Within r2SCAN+rVV10, ThHf2N4 (Cmcm, No. 63) is found to have a calculated band gap of 0.00 eV.
Within r2SCAN, of the electrons alone, at long wavelengths, Sc2SnO5 (Amm2) is found to have a birefringence of 0.056 and a refractive index of 1.968.
Within HSE, ordered Sc0.5Ga0.5N (Pmc2_1, No. 26) is found to have a formation energy of -1.12 eV per atom.
LiV3O6 (R3) was studied in derived from displacements and Berry phases for the dielectric response (r2SCAN+U), where its mean frequency of the polar vibrations equals 297 cm⁻¹.
KSmO2(10-17) surface (R-3m, No. 166) was studied in r²SCAN, where its surface energy equals 0.71 J/m².
Within PBE0, ilmenite-type magnesium metastannate (R-3, No. 148) is found to have a calculated least direct gap of 5.55 eV, a density of 5.64 g/cm³ and an energy above competing phases of 15 meV/atom.
Within r2SCAN, from the elastic constants, chalcopyrite zinc germanium phosphide (I-42d, No. 122) is found to have a longitudinal sound speed of a polycrystal of 6.15 km/s, a shear sound speed of a polycrystal of 3.64 km/s and a Debye temperature from the elastic constants of 439 K. Experiment gives ZnGeP2 (I-42d) a Debye temperature of 428 K (low-temperature limit, T to 0 K).
Within r²SCAN, MgAg2In (Fm-3m, No. 225) is found to have a volume of 18.7 Å³ per atom.
Within r²SCAN, the (321) surface of CaW2Al4 (I4/mmm) is found to have a surface energy of 1.89 J/m².
Within r2SCAN+rVV10, CdGaSbTe (R3m, No. 160) (temperature: 300, grain: 50) is found to have a lattice thermal conductivity along c at 300 K by the Boltzmann equation in r2SCAN of 6.02 W/(m K) and a share of the lattice thermal conductivity in r2SCAN with dispersion forces at 300 K that is left in grains of 50 nm of 45.1 %.
Within r2SCAN+rVV10, Bi2TeS2 (R-3m, No. 166) is found to have a density of 7.00 g/cm³, an energy above competing phases of 87 meV/atom and a cohesive energy of 3.06 eV/atom.
W3TeO12 (P1, No. 1) was studied in r2SCAN+U, of the electrons alone, at long wavelengths, where its birefringence equals 0.019 and its refractive index equals 2.288.
AuCrO4 (P-1, No. 2) (temperature: 300, grain: 50, mass of: Au, mass: 52.0) was studied in Boltzmann equation in r2SCAN+U, with Au's mass set to 52 (remark: without scattering by spins), where its mean lattice thermal conductivity at 300 K by the Boltzmann equation in r2SCAN+U, with one element's mass changed equals 11.79 W/(m K), its lattice thermal conductivity in its best direction at 300 K by the Boltzmann equation in r2SCAN+U, with one element's mass changed equals 14.58 W/(m K), its lattice thermal conductivity in its worst direction at 300 K by the Boltzmann equation in r2SCAN+U, with one element's mass changed equals 7.07 W/(m K), its ratio of the best direction's lattice thermal conductivity to the worst's at 300 K by the Boltzmann equation in r2SCAN+U, with one element's mass changed equals 2.06, its mean lattice thermal conductivity with one isotope of each element at 300 K by the Boltzmann equation in r2SCAN+U, with one element's mass changed equals 11.81 W/(m K) and its lattice thermal conductivity along a at 300 K by the Boltzmann equation in r2SCAN+U, with one element's mass changed equals 10.55 W/(m K).
La3BiSe6 (Cmc2_1, No. 36) was studied in r²SCAN, where its volume equals 31.1 Å³ per atom.
Within GGA-PBEsol, Pd12Te (R-3) is found to have a formation energy of -0.11 eV per atom.
Within r²SCAN, Sr(IO3)2·H2O(100) surface (P2_1/c, No. 14) is found to have a surface energy of 0.31 J/m².